{"formula": "MgSn2HgTe4", "sg": "P2/m", "xc": "LDA (VWN)", "density of states N(E) averaged over approximately EF ± 0.2 eV [states/eV per atom]": 0.301}